First-principles data

ZrNbBSi (space group R3m, no. 160) by RPBE -> density of states within about 0.2 eV of the Fermi energy 0.372 states/eV per atom, Fermi-surface average of v_F 3.885 10⁵ m/s
MoSeTe (space group Pmn21, no. 31), two-dimensional structure, 3-layer by PBE+D3(BJ) -> density of states within about 0.2 eV of the Fermi energy 0.315 states/eV per atom
CsY intermetallic, (10-10)-cut slab, approximately 8 Å thick by GGA-PBEsol -> density of states within about 0.2 eV of the Fermi energy 1.761 states/eV per atom
Cr2CO (space group P-6m2, no. 187) by GGA-PBE (remark: doubtful) -> density of states within about 0.2 eV of the Fermi energy 0.792 states/eV per atom, Fermi-surface average of v_F 3.437 10⁵ m/s, arithmetic mean of the Voigt and Reuss shear moduli 148.1 GPa, isotropic Young's modulus in the Voigt–Reuss–Hill (VRH) scheme 379.8 GPa, C11 491.7 GPa, C12 155.0 GPa
rutile IrO2 by r2SCAN+D3(BJ) -> density of states within about 0.2 eV of the Fermi energy 0.468 states/eV per atom
AlB2-type YB2, (11-20) facet, thickness t = 6.5 Å by GGA-PBEsol -> density of states within about 0.2 eV of the Fermi energy 0.612 states/eV per atom
VSe2 (vanadium selenide) (space group P-3m1, no. 164), two-dimensional structure, 4-layer by DFT-LDA (remark: not the ground state) -> density of states within about 0.2 eV of the Fermi energy 0.770 states/eV per atom, maximum local spin moment 0.000 μ_B
Ru2Al3 intermetallic (space group I4/mmm, no. 139), (001) facet, thickness t = 7.2 Å by LDA (VWN) (remark: doubtful) -> density of states within about 0.2 eV of the Fermi energy 0.222 states/eV per atom
NbMoAs2 (niobium molybdenum arsenide) (space group Imm2, no. 44), (100) facet, thickness t = 10.0 Å by r²SCAN -> density of states within about 0.2 eV of the Fermi energy 0.714 states/eV per atom
RhPtO4 (space group Cmmm), (010) surface, 9.6 Å film by GGA-PBEsol -> density of states within about 0.2 eV of the Fermi energy 0.578 states/eV per atom
ordered PtSSe0.5Te0.5 (space group Cm, no. 8), (010) facet, thickness t = 7.5 Å by r²SCAN -> density of states within about 0.2 eV of the Fermi energy 0.507 states/eV per atom
ordered PtS0.5Te0.5 (space group R3m, no. 160), two-dimensional structure, 4-layer by DFT-LDA -> density of states within about 0.2 eV of the Fermi energy 0.521 states/eV per atom
RhAl3 intermetallic (space group P-6m2, no. 187), (11-20) facet, thickness t = 7.3 Å by GGA-PBEsol -> density of states within about 0.2 eV of the Fermi energy 0.596 states/eV per atom
CoAl intermetallic (space group R-3m, no. 166), (11-20) facet, thickness t = 8.0 Å by GGA-PBEsol -> density of states within about 0.2 eV of the Fermi energy 0.922 states/eV per atom, spin polarisation near the Fermi level -43.84 %, maximum local spin moment 1.080 μ_B
Ti5C2N3 (space group C2/m, no. 12), (100) facet, thickness t = 6.7 Å by GGA-PBEsol (remark: doubtful: the k-mesh, or the interpolation on it, may be too coarse) -> density of states within about 0.2 eV of the Fermi energy 0.307 states/eV per atom
CoAg intermetallic (space group P-6m2, no. 187), (11-20) facet, thickness t = 8.1 Å by RPBE -> density of states within about 0.2 eV of the Fermi energy 1.090 states/eV per atom, spin polarisation near the Fermi level -71.04 %, maximum local spin moment 1.956 μ_B
half-Heusler DyNiSb by GGA-PBEsol -> density of states within about 0.2 eV of the Fermi energy 2.881 states/eV per atom, Fermi-surface average of v_F 0.372 10⁵ m/s, spin polarisation near the Fermi level -96.33 %, maximum local spin moment 4.798 μ_B
NaFeO2 (space group R-3m), (11-20) surface, 5.7 Å film by DFT-LDA -> density of states within about 0.2 eV of the Fermi energy 0.516 states/eV per atom, maximum local spin moment 2.600 μ_B
ZrTi2N3 (zirconium titanium nitride) (space group I4/mmm, no. 139), (110) facet, thickness t = 8.7 Å by GGA-PBE -> density of states within about 0.2 eV of the Fermi energy 0.492 states/eV per atom
GeSi3C (space group Cm, no. 8), (010) facet, thickness t = 5.3 Å by r²SCAN -> density of states within about 0.2 eV of the Fermi energy 0.213 states/eV per atom
VSi2, (0001) film, about 8 Å thick by r²SCAN (remark: doubtful) -> density of states within about 0.2 eV of the Fermi energy 0.943 states/eV per atom
Ni3Sn-type Ti3In, (0001) facet, thickness t = 7.1 Å by GGA-PBEsol -> density of states within about 0.2 eV of the Fermi energy 2.205 states/eV per atom
TiMo intermetallic (space group Cmmm, no. 65) by GGA-PBEsol -> density of states within about 0.2 eV of the Fermi energy 1.213 states/eV per atom, Fermi-surface average of v_F 4.398 10⁵ m/s
HfSeTe (space group P3m1, no. 156) by LDA+SOC -> density of states within about 0.2 eV of the Fermi energy 0.251 states/eV per atom, Fermi-surface average of v_F 4.247 10⁵ m/s